Computed values

We ran MACE-MPA-0 (machine-learned potential) on Sr3Ca5 in I4/mmm and found that its ΔEf is 0.02 eV per atom. We ran PW91 on In5As4Sb in R3m (remark: doubtful: it includes the strain energy of another functional's geometry) and found that its ΔEf is -0.20 eV per atom.